Calculations on Ni on Hf's site in HfSiO4 [I41/amd] (in its lowest form at each charge) with HSE06 (remark: not checked against measurements) yield an E(-/2-) - E_VBM of 1.65 eV, a pressure dependence of the (-1/-2) level above E_V, d(E_T − E_V)/dP of 36 meV/GPa and a shift per unit pressure of the (-1/-2) trap depth measured from the conduction band edge, E_C − E_T of -11 meV/GPa.
With LAK on r²SCAN geometries, we obtain for heavily doped SiGe (F-43m) with 3.12% substitution of Ge by V ([V] = 7.3×10²⁰ cm⁻³) (ordered alloy, periodic array of neutral dopants, at the undoped r2SCAN lattice, no spin-orbit coupling) (remark: not checked against measurements) an E_V − E_F (undoped host with the same number of holes in jellium) of 0.289 eV.
Calculations on the band of the symmetric C-H stretch of CH3 bonded to C (one mode per cell) at the reacting site after the step Pt(MeCp)Me3 → Pt(MeCp)Me2* + Me* on Ru(0001) with hcp-site O at one-quarter-monolayer coverage in a (2×2) arrangement (1.0 nm² cell) with r²SCAN+rVV10 (remark: not checked against measurements; the product may have lower forms) yield an IR intensity per cell with the field normal to the surface of 10 km/mol.
Calculations on an additional indium atom in the amorphous Y₂O₃ matrix (charge 0, mean over cells' lowest sites) with r2SCAN (remark: a learned potential made the glass) yield a net Bader charge of In of 0.17 e and a total magnetisation of 1 μ_B.
Calculations on a layer of atomic O on the ferromagnetic Co(0001) surface (4.2 O atoms/nm²) with r²SCAN+rVV10 on rescaled rev-vdW-DF2 geometries (remark: the same calculation in rev-vdW-DF2 missed its lab check on pure metals) yield a reaction energy per O atom for H₂O(g) → O* + H₂(g), negative if exothermic of -0.36 eV.
Calculations on monoclinic Ga₂O₃ (β phase, C2/m) with a substitutional Ta density of 9.5×10²⁰/cm³ (2.5% of the Ga lattice sites) (periodic array of neutral dopants, site beside 6 O, at the undoped r2SCAN lattice, site symmetry m, no spin-orbit coupling) with TASK on r²SCAN geometries (remark: the same calculation in HSE06 missed its lab check) yield a calculated energy gap change due to doping, between the band edges of host character of 0.054 eV.
With r²SCAN+rVV10, we obtain for Pd_2 cluster on the hydroxylated (-111) surface of monoclinic HfO₂ with 2.3 nm⁻² terminal OH and 2.3 nm⁻² bridging OH (lowest form found, unreacted with the surface) (remark: this method missed its lab check) an energy released per atom when isolated adatoms aggregate into the cluster (positive if exothermic) of -0.17 eV, an energy to remove one atom from the cluster as an isolated adatom of -0.34 eV and a cluster binding energy per atom with respect to atoms in vacuum (> 0 if bound) of 2.55 eV.
With r2SCAN, we obtain for cation-anion co-doped m-Hf₀.₅Zr₀.₅O₂ (P21/c), Y on 6.25% of cation sites, H on 3.12% of anion sites (stress-free, one quasi-random Hf15Zr15Y2O62H2 cell) (remark: not checked against measurements) a shortest pseudocubic lattice parameter of 5.155 Å, an intermediate edge length of the pseudocubic cell of 5.202 Å and a longest pseudocubic lattice parameter of 5.333 Å.
Calculations on a molybdenum-for-indium substitution adjacent to a nitrogen-for-oxygen substitution in bixbyite indium oxide [Ia-3, no. 206] (in its lowest form at each charge) with r2SCAN (remark: the supercell may bias an open shell's anisotropy; not checked against measurements) yield a lower bound over defect orientations of the formation energy change per unit tensile biaxial strain in the (001) plane, charge +1, Fermi level at VBM of 16 meV/%, a largest (most positive) strain derivative of the formation energy among defect orientations, (001) biaxial tension, charge state +1, Fermi level at the valence band maximum of 48 meV/%, a minimum ∂E_form/∂ε over orientations, uniaxial tension along [110] with lateral relaxation, charge state +1, Fermi level at E_v of -4 meV/% and an upper limit over orientations of the formation energy vs. tensile strain slope, uniaxial stress along [110], charge +1, Fermi energy at the valence band edge of 23 meV/%.
Calculations on a rhenium-for-aluminum substitution in corundum (alumina) (in its lowest form at each charge) with DD-r²SCAN (remark: not checked against measurements) yield a relaxation volume ΔV_rel of the -1 charge state, Fermi energy at the valence band edge of 10.3 Å3 and a relaxation volume of the defect with charge -1, electron chemical potential at the CBM of 2.2 Å3.
With HSE06 on r²SCAN geometries, we obtain for a Ga atom (bonded to 4 O; 3.87 Å from the defect) at interstitial H (charge +1; as a hydroxyl; nearest metals Ga at 2.3 Å, Ga at 2.5 Å, In at 2.5 Å, Ga at 2.6 Å and Ga at 3.0 Å) in amorphous oxide of In and Ga in the atomic ratio 1:5 (remark: such values missed their lab check; a learned potential made the glass) a ⁷¹Ga C_Q of 25.7 MHz.
Calculations on interstitial H in amorphous In-Ga-Sn-Zn oxide (In:Ga:Sn:Zn = 2:1:1:2) (145-atom sample no. 1) with HISS + transition-state theory with r²SCAN prefactors (remark: a learned potential made the glass; the activation energy is too high, to judge by measurements on In-Ga-Zn oxides) yield a log10 of the defect diffusion coefficient in cm²/s for charge state +1 at 100 °C of -21.5, a log10 of the defect diffusion coefficient in cm²/s for charge state +1 at 200 °C of -17.2, a log10 of the defect diffusion coefficient in cm²/s for charge state +1 at 300 °C of -14.4 and a log10 of the defect diffusion coefficient in cm²/s for charge state +1 at 400 °C of -12.4.
With HSE06-D3(BJ)//r²SCAN+rVV10, we obtain for the reaction Zn-O-H* + TiCl4 → Zn-O-TiCl3* + HCl (next cycle's ligand exchange; following O-H* + ZnMe2 → O-ZnMe* + CH4 and then O-ZnMe* + H2O → O-Zn(OH)* + CH4; the grafted Zn is bonded to one O and one OH of the surface) on α-cristobalite SiO2(101) with 4.9 single silanols per nm² (1.63 nm² cell) (remark: other bonds change too) a calculated HOMO–LUMO gap of the thin slab at the TS (including surface states) of 3.32 eV.
Calculations on the reaction Ga-O + HCl → Ga-Cl + H-O of one molecule with one Ga-O bond in amorphous InGaZnO4 (at one 1.87 Å bond picked for a low transition state, with the attacked Ga bonded to 5 O, and the leaving O to 2 Ga and 1 Zn at angles of 115° and 123° to the bond) with r²SCAN+rVV10 (remark: this method missed its lab check on reaction energies; a learned potential made the glass; other bonds change too; the search is unsure in glasses with a metal; the molecule falls apart with no barrier; the attacked bond doesn't fully break; includes a lasting rearrangement of the glass) yield a reaction energy ΔE referenced to the isolated molecule and the bare glass, negative if favorable of -0.53 eV.
Calculations on an O atom (neighbours Ga at 1.84 Å (which has 4 O), Ga at 2.08 Å (6 O), In at 2.13 Å (4 O), In at 2.39 Å (6 O)) in amorphous multicomponent oxide with In, Ga and Zn cations in a mole ratio of 3:2:1 (defect-free, quenched sample 5) with r²SCAN ΔSCF (remark: not checked against measurements; a learned potential made the glass) yield a ΔE_B(O 1s) with respect to the pristine-film O average of 0.58 eV.
With r²SCAN+rVV10 on rescaled r²SCAN geometries, we obtain for Cl trapped at a vacancy of Ti in TiB2 [P6/mmm] (remark: not checked against measurements) a log₁₀(N_vac/N_host) for a trapped Cl fraction of 0.5 at T = 100 °C of -94.3, a log₁₀(N_vac/N_host) for a trapped Cl fraction of 0.5 at T = 400 °C of -52.9 and a log₁₀(N_vac/N_host) for a trapped Cl fraction of 0.5 at T = 800 °C of -33.7.